DFT results

## reaction chd* → cyclo[CH2CHCHCHCHCH]* + H* on Si-terminated C49-TiSi2(021) (axes a < c < b), chd: 1,3-cyclohexadiene
RPBE//rev-vdW-DF2 results
activation barrier relative to the adsorbed reactant: 0.89 eV
transition-state energy relative to the gas-phase reactant: 0.90 eV

## reaction (Cp)* → cyclo[CCHCHCHCH]* + H* on Al-terminated γ-TiAl(110)
optB88-vdW//rev-vdW-DF2 results
remark: the same calculation in rev-vdW-DF2 missed its lab check
activation barrier relative to the adsorbed reactant: 1.12 eV

## the reaction CH2C(CH2)C(CH2)CH2* → CH2C(CH)C(CH2)CH2* + H* on Al-terminated RuAl(100)
rev-vdW-DF2 results
remark: this method missed its lab check
activation barrier relative to the adsorbed reactant: 1.84 eV

## cyclo[C(CHCH)CHCHCHCH]* + * → cyclo[C(CHC)CHCHCHCH]* + H* over Rh(111)
optB88-vdW//rev-vdW-DF2 results
remark: the same calculation in rev-vdW-DF2 missed its lab check
activation barrier relative to the adsorbed reactant: 0.62 eV

## elementary step CH₃C(N)NCH(CH)CH₂* → CH₃C(N)N* + CH₂CHCH* on CoAl(110) with mixed Al/Co termination
optB88-vdW//rev-vdW-DF2 results
remark: the same calculation in rev-vdW-DF2 missed its lab check
activation barrier relative to the adsorbed reactant: 0.59 eV

## decomposition of adsorbed Ir(cyclo[C(CHCH₃)CHCHCHCH])(1,5-cyclooctadiene) to adsorbed Ir(1,5-cyclooctadiene) and adsorbed cyclo[C(CHCH₃)CHCHCHCH] on the (111) surface of iridium, cod: 1,5-cyclooctadiene
r2SCAN+rVV10//rev-vdW-DF2 results
remark: the same calculation in rev-vdW-DF2 missed its lab check
activation barrier relative to the adsorbed reactant: 0.43 eV

## the reaction BHBr2* → BBr2* + H* on Mo(321)
rev-vdW-DF2 results
remark: this method missed its lab check
activation barrier relative to the adsorbed reactant: 0.54 eV
transition-state energy relative to the gas-phase reactant: -2.31 eV

## reaction Mo(cyclo[CCHCHCHCHCH])* → Mo* + cyclo[CCHCHCHCHCH]* on Mo/N-terminated β-Mo2N(001)
optB88-vdW//rev-vdW-DF2 results
remark: the same calculation in rev-vdW-DF2 missed its lab check
activation barrier relative to the adsorbed reactant: 0.77 eV